Computed values

| crystal | symmetry | system | theory | result |
|---|---|---|---|---|
| Mg₂Zn₂Se₃Te | Cm | (010) surface, thickness t = 6.3 Å | r2SCAN+D3(BJ) | ionization potential 5.92 eV |
| Pt5Cu7 | P3m1 | - | PBEsol | density of states within about 0.4 eV of the Fermi level 0.532 states/eV per atom |
| Ag3Al | C2/c | (001) surface, 4.7 Å film | HSEsol | work function 4.47 eV |
| NaLiSiH₆ | P312 | neutral Na antisite on the Si site, supercell of 72 atoms | DD-RSH-CAM | calculated widest gap near the Fermi level 2.511 eV; calculated gap between filled and empty levels 0.000 eV |